First-principles data

GGA-PBEsol predicts that Co2Fe3Ni2 (space group R3m) (in the Co2Pd3Ni2 lattice) has a magnetic moment of 1.82 μB/atom. TASK gives wolframite-type NiMoO4 (space group P2/c) a magnetic moment of 0.33 μB/atom.